Computed values

When a pair made of germanium incorporated on the zirconium sublattice and carbon incorporated on the oxygen sublattice in monoclinic ZrO₂ [P2₁/c] (charge -1, spin 1/2, on the O site with 4 Zr at a mean 2.21 Å, about C1 symmetry, nucleus: Zr with 6 O at 2.05 to 2.30 Å and 1 C at 2.37 Å, 2.37 Å from the atom with the most spin) is calculated with r²SCAN on HSE06 geometries (remark: this charge is never the stable one; the isotropic part lacks core polarization; in a test radical the isotropic part was over 25% off the all-electron value), the axial ⁹¹Zr hyperfine coupling b (A∥ = a + 2b) is -12.5 MHz.